r²SCAN predicts that Mn5Fe [Cm] (+1.6% biaxial strain in the (100) plane) (remark: doubtful) has a mean distance to the nearest neighbour of 2.392 Å, a shortest distance from Mn to its first shell of neighbours of 2.360 Å and a longest distance from Mn to its first shell of neighbours of 2.506 Å.

r²SCAN gives K₄NiP₂ [R-3m, #166] (on the lattice of K4PtP2) a mean distance to the nearest neighbour of 2.847 Å and a mean distance from the Ni site to its 2 nearest neighbours of 2.125 Å.

GGA-PBEsol gives Sc5Co4Ga [P4/mmm] (+2.4% uniaxial strain along [100], other dimensions held) a mean distance to the nearest neighbour of 2.701 Å, a shortest distance from Sc to its first shell of neighbours of 2.662 Å and a longest distance from Sc to its first shell of neighbours of 3.183 Å.

r²SCAN+rVV10 predicts that 2H-Se₂W (+2.25% shear strain between [11-20] and [1-100]) has a mean distance to the nearest neighbour of 2.526 Å, a shortest distance from Se to its first shell of neighbours of 2.526 Å and a longest distance from Se to its first shell of neighbours of 2.543 Å.

r²SCAN predicts that ordered Ge₀.₅Si₃.₅C [Cm, #8] (on the lattice of SnSi7C2) has a mean distance to the nearest neighbour of 2.131 Å and a mean distance from the Ge site to its 4 nearest neighbours of 2.218 Å.

GGA-PBEsol gives Al₂B₂IrMn₂ [Cmmm, #65] (on the lattice of Mn2CoAl2B2) a mean distance to the nearest neighbour of 2.080 Å and a mean distance from the Ir site to its 8 nearest neighbours of 2.505 Å.

r²SCAN gives Ni3Sn [P63/mmc] (+2% uniaxial strain along [0001], other dimensions held) a mean distance to the nearest neighbour of 2.543 Å, a shortest distance from Ni to its first shell of neighbours of 2.516 Å and a longest distance from Ni to its first shell of neighbours of 2.734 Å.

r²SCAN gives Si₂TiW [Pmn2₁, #31] (-3.6% biaxial strain in the (010) plane, other dimensions held) a mean distance to the nearest neighbour of 2.422 Å, a shortest distance from W to its first shell of neighbours of 2.424 Å and a longest distance from W to its first shell of neighbours of 2.530 Å.

r²SCAN gives HfPbRh [Pnma, #62] (+1.5% uniaxial strain along [100], other dimensions held) a mean distance to the nearest neighbour of 2.749 Å, a shortest distance from Hf to its first shell of neighbours of 2.722 Å and a longest distance from Hf to its first shell of neighbours of 3.588 Å.

HSE06 predicts that AgAlS₂ [P3m1, #156] (+1% uniaxial strain along [11-20], other dimensions held) has a mean distance to the nearest neighbour of 2.411 Å, a shortest distance from S to its first shell of neighbours of 2.377 Å and a longest distance from S to its first shell of neighbours of 2.749 Å.

r²SCAN predicts that Cs₄SSeTe₄Tl₄ [P-1, #2] (-2.25% biaxial strain in the (001) plane, other dimensions held) has a mean distance to the nearest neighbour of 3.014 Å, a shortest distance from S to its first shell of neighbours of 2.621 Å and a longest distance from S to its first shell of neighbours of 2.621 Å.

HSE06 gives Ga₆InP₇ [I-4m2, #119] (+2% biaxial strain in the (110) plane, other dimensions held) a mean distance to the nearest neighbour of 2.413 Å, a shortest distance from Ga to its first shell of neighbours of 2.398 Å and a longest distance from Ga to its first shell of neighbours of 2.406 Å.

r²SCAN predicts that SnSi7C2Ge6 [R3m] (+1.6% biaxial strain in the (0001) plane, other dimensions held) has a mean distance to the nearest neighbour of 2.247 Å, a shortest distance from Ge to its first shell of neighbours of 2.370 Å and a longest distance from Ge to its first shell of neighbours of 2.658 Å.

GGA-PBEsol predicts that Fe₃Ni [P2/m, #10] (+2% uniaxial strain along [100], other dimensions held) has a mean distance to the nearest neighbour of 2.421 Å, a shortest distance from Ni to its first shell of neighbours of 2.433 Å and a longest distance from Ni to its first shell of neighbours of 2.471 Å.

r²SCAN gives skutterudite LaRu₄Sb₁₂ (+1.5% uniaxial strain along [001], other dimensions held) a mean distance to the nearest neighbour of 2.688 Å, a shortest distance from La to its first shell of neighbours of 3.507 Å and a longest distance from La to its first shell of neighbours of 3.560 Å.

GGA-PBEsol gives CuO₃Pr [R-3c, #167] (+2.25% shear strain between [11-20] and [0001]) a mean distance to the nearest neighbour of 2.018 Å, a shortest distance from Pr to its first shell of neighbours of 2.223 Å and a longest distance from Pr to its first shell of neighbours of 2.233 Å.

r²SCAN gives F₆LuW [Fm-3m, #225] (on the lattice of ScWF6) a mean distance to the nearest neighbour of 2.002 Å and a mean distance from the Lu site to its 6 nearest neighbours of 2.067 Å.

r²SCAN predicts that Cl₈PbSrZn₂ [I-4, #82] (on the lattice of SrCaZn2Cl8) has a mean distance to the nearest neighbour of 2.382 Å and a mean distance from the Pb site to its 8 nearest neighbours of 2.980 Å.

r²SCAN predicts that GaTi₆Zn [Pm-3, #200] (+4.5% biaxial strain in the (001) plane, other dimensions held) has a mean distance to the nearest neighbour of 2.654 Å, a shortest distance from Zn to its first shell of neighbours of 2.847 Å and a longest distance from Zn to its first shell of neighbours of 2.944 Å.

GGA-PBEsol gives CoNa₂Se₂ [Ibam, #72] (spins up-up-down) a mean distance to the nearest neighbour of 2.594 Å.

r²SCAN predicts that O₈SSeTe₂ [Cm, #8] (+1% uniaxial strain along [010], other dimensions held) has a mean distance to the nearest neighbour of 1.718 Å, a shortest distance from O to its first shell of neighbours of 1.519 Å and a longest distance from O to its first shell of neighbours of 2.063 Å.

r²SCAN gives CdMoN₂ [P6₃mc, #186] (on the lattice of ZnMoN2) a mean distance to the nearest neighbour of 1.997 Å and a mean distance from the Cd site to its 4 nearest neighbours of 2.150 Å.

r²SCAN predicts that B19 MoPt (+3% biaxial strain in the (001) plane, other dimensions held) has a mean distance to the nearest neighbour of 2.811 Å, a shortest distance from Pt to its first shell of neighbours of 2.811 Å and a longest distance from Pt to its first shell of neighbours of 2.853 Å.

GGA-PBEsol gives KN₃O₆Zn [R3, #146] (on the lattice of KCdN3O6) a mean distance to the nearest neighbour of 1.493 Å and a mean distance from the Zn site to its 9 nearest neighbours of 2.513 Å.

r²SCAN gives PRuTa [Pnma, #62] (on the lattice of TaFeP) a mean distance to the nearest neighbour of 2.352 Å and a mean distance from the Ru site to its 12 nearest neighbours of 2.597 Å.

r²SCAN gives SrN [C2/m] (+2.25% shear strain between [100] and [010]) a mean distance to the nearest neighbour of 2.230 Å, a shortest distance from N to its first shell of neighbours of 1.218 Å and a longest distance from N to its first shell of neighbours of 2.637 Å.

HSE06 gives AlBiCd₂O₆ [R3, #146] (on the lattice of Cd2GaBiO6) a mean distance to the nearest neighbour of 2.036 Å and a mean distance from the Al site to its 6 nearest neighbours of 1.975 Å.

HSE06 gives HfO₂ [Pmn2₁, #31] (+1.12% shear strain between [100] and [010]) a mean distance to the nearest neighbour of 2.073 Å, a shortest distance from Hf to its first shell of neighbours of 2.062 Å and a longest distance from Hf to its first shell of neighbours of 2.299 Å.

r²SCAN predicts that BiCuS₂ [I-42d, #122] (on the lattice of CuInS2) has a mean distance to the nearest neighbour of 2.307 Å and a mean distance from the Bi site to its 4 nearest neighbours of 2.639 Å.

r²SCAN gives PtV [P4/nmm, #129] (on the lattice of VNi) a mean distance to the nearest neighbour of 2.430 Å and a mean distance from the Pt site to its 14 nearest neighbours of 2.678 Å.

GGA-PBEsol predicts that AlLaZn [P6₃mc, #186] (on the lattice of LaZnIn) has a mean distance to the nearest neighbour of 2.909 Å and a mean distance from the Al site to its 3 nearest neighbours of 2.781 Å.

r²SCAN gives MnNaO₅P [P-1, #2] (+1.5% shear strain between [001] and [010]) a mean distance to the nearest neighbour of 1.686 Å, a shortest distance from P to its first shell of neighbours of 1.539 Å and a longest distance from P to its first shell of neighbours of 1.544 Å.